{"formula": "Ti3Nb2Ga2", "sg": "R-3m", "xc": "DFT-r2SCAN", "absolute value of the nuclear quadrupole coupling constant of gallium [MHz]": 8.83, "highest ν_NQR(Ga) [MHz]": 4.42}
{"formula": "BaSrCaMoO6", "sg": "F-43m", "xc": "DFT-r2SCAN", "absolute value of the nuclear quadrupole coupling constant of oxygen [MHz]": 0.607, "highest ν_NQR(O) [MHz]": 0.171}
{"formula": "MgCo3B2", "sg": "P6422", "xc": "DFT-r2SCAN", "absolute value of the nuclear quadrupole coupling constant of boron [MHz]": 0.795, "highest ν_NQR(B) [MHz]": 0.423}
{"formula": "La2NiAs", "sg": "Cmcm", "xc": "r2SCAN+rVV10", "absolute value of the nuclear quadrupole coupling constant of arsenic [MHz]": 14.8, "highest ν_NQR(As) [MHz]": 7.49}
{"formula": "TiPdCd", "sg": "P4/nmm", "xc": "DFT-r2SCAN", "absolute value of the nuclear quadrupole coupling constant of palladium [MHz]": 100, "highest ν_NQR(Pd) [MHz]": 30.0}
{"formula": "RbKGeTeSe2", "sg": "C2/m", "xc": "r2SCAN+rVV10", "absolute value of the nuclear quadrupole coupling constant of potassium [MHz]": 2.25, "highest ν_NQR(K) [MHz]": 1.22, "main component Vzz of the EFG tensor at Ge [×10²¹ V/m²]": -7.29, "EFG asymmetry parameter η at the Ge site": 0.71, "absolute value of the nuclear quadrupole coupling constant of germanium [MHz]": 34.6, "highest ν_NQR(Ge) [MHz]": 5.52}
{"formula": "Y4CoAl", "sg": "C2/c", "xc": "DFT-r2SCAN", "absolute value of the nuclear quadrupole coupling constant of aluminum [MHz]": 6.99, "highest ν_NQR(Al) [MHz]": 1.97}
{"formula": "Mo2Ga2C", "sg": "P63/mmc", "xc": "DFT-r2SCAN", "absolute value of the nuclear quadrupole coupling constant of gallium [MHz]": 59.7, "highest ν_NQR(Ga) [MHz]": 29.9, "main component Vzz of the EFG tensor at C [×10²¹ V/m²]": 0.04}
{"formula": "SrMgAu2Al2", "sg": "P-3m1", "xc": "DFT-r2SCAN", "absolute value of the nuclear quadrupole coupling constant of magnesium [MHz]": 3.37, "highest ν_NQR(Mg) [MHz]": 1.01, "main component Vzz of the EFG tensor at Al [×10²¹ V/m²]": 2.30, "EFG asymmetry parameter η at the Al site": 0.00, "absolute value of the nuclear quadrupole coupling constant of aluminum [MHz]": 8.15, "highest ν_NQR(Al) [MHz]": 2.44}
{"formula": "ZnMnP2O7", "sg": "P-1", "xc": "r2SCAN+U", "absolute value of the nuclear quadrupole coupling constant of manganese [MHz]": 66.6, "highest ν_NQR(Mn) [MHz]": 18.0}
{"formula": "ScTiNi4Ga2", "sg": "P-6m2", "xc": "DFT-r2SCAN", "absolute value of the nuclear quadrupole coupling constant of titanium [MHz]": 20.1, "highest ν_NQR(Ti) [MHz]": 4.32, "main component Vzz of the EFG tensor at Ga [×10²¹ V/m²]": 11.5, "EFG asymmetry parameter η at the Ga site": 0.00, "absolute value of the nuclear quadrupole coupling constant of gallium [MHz]": 47.3, "highest ν_NQR(Ga) [MHz]": 23.7}
{"formula": "Cs2RbMo3F12", "sg": "R-3m", "xc": "r2SCAN+U", "absolute value of the nuclear quadrupole coupling constant of rubidium [MHz]": 19.6, "highest ν_NQR(Rb) [MHz]": 9.82, "main component Vzz of the EFG tensor at Mo [×10²¹ V/m²]": -12.0, "EFG asymmetry parameter η at the Mo site": 0.16, "absolute value of the nuclear quadrupole coupling constant of molybdenum [MHz]": 6.40, "highest ν_NQR(Mo) [MHz]": 1.91}
{"formula": "ordered BaHf0.25Ti0.75O3", "sg": "I4mm", "xc": "DFT-r2SCAN", "absolute value of the nuclear quadrupole coupling constant of hafnium [MHz]": 410, "highest ν_NQR(Hf) [MHz]": 87.8}
{"formula": "ScNi2Sn", "sg": "P63/mmc", "xc": "DFT-r2SCAN", "absolute value of the nuclear quadrupole coupling constant of nickel [MHz]": 15.4, "highest ν_NQR(Ni) [MHz]": 7.70, "main component Vzz of the EFG tensor at Sn [×10²¹ V/m²]": 19.9, "EFG asymmetry parameter η at the Sn site": 0.00}
{"formula": "Sr2Pd6GaGe", "sg": "C2/m", "xc": "DFT-r2SCAN", "absolute value of the nuclear quadrupole coupling constant of gallium [MHz]": 55.1, "highest ν_NQR(Ga) [MHz]": 27.6, "main component Vzz of the EFG tensor at Ge [×10²¹ V/m²]": -12.7, "EFG asymmetry parameter η at the Ge site": 0.11, "absolute value of the nuclear quadrupole coupling constant of germanium [MHz]": 60.4, "highest ν_NQR(Ge) [MHz]": 10.1}
{"formula": "Cs2Li2CeSe4", "sg": "C2/m", "xc": "r2SCAN+rVV10", "absolute value of the nuclear quadrupole coupling constant of lithium [MHz]": 0.048, "highest ν_NQR(Li) [MHz]": 0.026, "main component Vzz of the EFG tensor at Ce [×10²¹ V/m²]": 8.09, "EFG asymmetry parameter η at the Ce site": 0.27}
{"formula": "ordered Sr0.5Ca0.5In2O4", "sg": "R3m", "xc": "DFT-r2SCAN", "absolute value of the nuclear quadrupole coupling constant of calcium [MHz]": 2.55, "highest ν_NQR(Ca) [MHz]": 0.547}
{"formula": "InAsSe3", "sg": "C2/m", "xc": "r2SCAN+rVV10", "absolute value of the nuclear quadrupole coupling constant of arsenic [MHz]": 106, "highest ν_NQR(As) [MHz]": 53.2}
{"formula": "MgAg5Al2", "sg": "I4/mmm", "xc": "DFT-r2SCAN", "absolute value of the nuclear quadrupole coupling constant of aluminum [MHz]": 2.52, "highest ν_NQR(Al) [MHz]": 0.684}
{"formula": "TiSnGeO6", "sg": "P-31c", "xc": "DFT-r2SCAN", "absolute value of the nuclear quadrupole coupling constant of oxygen [MHz]": 5.30, "highest ν_NQR(O) [MHz]": 1.43}
{"formula": "BaAuSbTe3", "sg": "P2_1/m", "xc": "r2SCAN+rVV10", "absolute value of the nuclear quadrupole coupling constant of antimony [MHz]": 85.7, "highest ν_NQR(Sb) [MHz]": 25.7}
{"formula": "VNi6Ge", "sg": "P4/mmm", "xc": "DFT-r2SCAN", "absolute value of the nuclear quadrupole coupling constant of germanium [MHz]": 4.59, "highest ν_NQR(Ge) [MHz]": 0.765}
{"formula": "Hf3GeN", "sg": "Cmcm", "xc": "DFT-r2SCAN", "absolute value of the nuclear quadrupole coupling constant of nitrogen [MHz]": 0.747, "highest ν_NQR(N) [MHz]": 0.731}
{"formula": "CaNiRhGe2", "sg": "I-4m2", "xc": "DFT-r2SCAN", "absolute value of the nuclear quadrupole coupling constant of nickel [MHz]": 4.30, "highest ν_NQR(Ni) [MHz]": 2.15, "main component Vzz of the EFG tensor at Rh [×10²¹ V/m²]": -3.33, "EFG asymmetry parameter η at the Rh site": 0.00, "main component Vzz of the EFG tensor at Ge [×10²¹ V/m²]": 5.11, "EFG asymmetry parameter η at the Ge site": 0.78}
{"formula": "orthorhombic sodium metatantalate", "sg": "Pnma", "xc": "DFT-r2SCAN", "absolute value of the nuclear quadrupole coupling constant of tantalum [MHz]": 137, "highest ν_NQR(Ta) [MHz]": 28.5}
{"formula": "CsRb2VCl6", "sg": "P2_1/m", "xc": "r2SCAN+U+rVV10", "absolute value of the nuclear quadrupole coupling constant of vanadium [MHz]": 9.25, "highest ν_NQR(V) [MHz]": 1.94}
{"formula": "trimanganese dinitride", "sg": "R-3c", "xc": "DFT-r2SCAN", "absolute value of the nuclear quadrupole coupling constant of nitrogen [MHz]": 0.274, "highest ν_NQR(N) [MHz]": 0.234}
{"formula": "Ruddlesden–Popper BaLa2In2O7", "xc": "DFT-r2SCAN", "absolute value of the nuclear quadrupole coupling constant of lanthanum [MHz]": 45.4, "highest ν_NQR(La) [MHz]": 9.17, "main component Vzz of the EFG tensor at In [×10²¹ V/m²]": 4.40, "EFG asymmetry parameter η at the In site": 0.55, "absolute value of the nuclear quadrupole coupling constant of indium [MHz]": 82.1, "highest ν_NQR(In) [MHz]": 13.3}
{"formula": "MgPdZn2Ga", "sg": "Cmcm", "xc": "DFT-r2SCAN", "absolute value of the nuclear quadrupole coupling constant of palladium [MHz]": 43.1, "highest ν_NQR(Pd) [MHz]": 12.8, "main component Vzz of the EFG tensor at Zn [×10²¹ V/m²]": 5.63, "EFG asymmetry parameter η at the Zn site": 0.19, "absolute value of the nuclear quadrupole coupling constant of zinc [MHz]": 16.6, "highest ν_NQR(Zn) [MHz]": 4.95}
{"formula": "La6Ru2In", "sg": "C2/m", "xc": "DFT-r2SCAN", "absolute value of the nuclear quadrupole coupling constant of indium [MHz]": 70.6, "highest ν_NQR(In) [MHz]": 11.5}
{"formula": "Ca2Rh5Ga2Ge", "sg": "P4/mbm", "xc": "DFT-r2SCAN", "absolute value of the nuclear quadrupole coupling constant of gallium [MHz]": 4.16, "highest ν_NQR(Ga) [MHz]": 2.09, "main component Vzz of the EFG tensor at Ge [×10²¹ V/m²]": 7.20, "EFG asymmetry parameter η at the Ge site": 0.00, "absolute value of the nuclear quadrupole coupling constant of germanium [MHz]": 34.1, "highest ν_NQR(Ge) [MHz]": 5.69}
{"formula": "Na2ScGaBr6", "sg": "R3", "xc": "r2SCAN+rVV10", "absolute value of the nuclear quadrupole coupling constant of gallium [MHz]": 1.58, "highest ν_NQR(Ga) [MHz]": 0.789}